Calculated properties

Pd<sub>2</sub>GeSi [P2<sub>1</sub>/m], shear strain of +1.5% between the [001] and [100] directions by rSCAN → near-Fermi-level density of states (DOS, window half-width ≈ 0.2 eV) 0.279 states/eV per atom
Zr<sub>2</sub>Ti<sub>2</sub>Te<sub>3</sub>Se<sub>5</sub>, nanosheet by r²SCAN (remark: doubtful: it includes the strain energy of another functional's geometry) → formation energy from the elements -1.21 eV/atom